Within rev-vdW-DF2, ordered PtS1.5Se0.5 (Pm) is found to have a computed band gap of 0.0 eV.
Within r²SCAN, Ba_Sr in Sr2Rh3Sn (R-3m) (1 in 8) is found to have a unit-cell edge length a of 5.824 Å, a cell parameter along the c axis of 12.72 Å, a doped-site bond distance d_avg, averaged over the 16 nearest neighbours of 3.364 Å and a per-atom volume change ΔV/V0 of 0.907 %.